Simulation summary

ScInTe2 in R-3m was studied in HSE06 hybrid DFT, where its lowest optical phonon at the zone centre (negative if imaginary) equals 48.71 cm⁻¹.

Mg2PbSe2Te in Cmc21 was studied in DFT-LDA, where its theoretical band gap equals 1.68 eV.

Sc2Ge2S7 in C2/m was studied in HSE06 hybrid DFT, where its theoretical smallest direct gap equals 1.989 eV.

Hf2Co2Ag in P4/mbm was studied in DFT (PBEsol), where its bulk modulus equals 162 GPa.